Computed values

- bare hexagonal La2O3(0001), surface O atom (bonded to 4 La; 0.8 Å below the adsorbate-free surface's top heavy atom) beside reacted HF (split into F (on La) and H (on O)), coverage 0.83 per nm²: PBEsol ΔSCF on r²SCAN+rVV10 geometries (remark: its lab check passed, but had no case like this; other products may be lower; a little less sure, as it converged slowly) binding energy E<sub>b</sub> of the oxygen 1s level with respect to the vacuum level of the surface without adsorbates (calibrated to one measured line) 533.39 eV
- zirconium (Zr) (P6<sub>3</sub>/mmc), platinum substitutional: DFT-r2SCAN atomic magnetic moment of platinum 0 μB, defect relaxation volume -13.7 Å³, minimum Pt-Zr distance 3.07 Å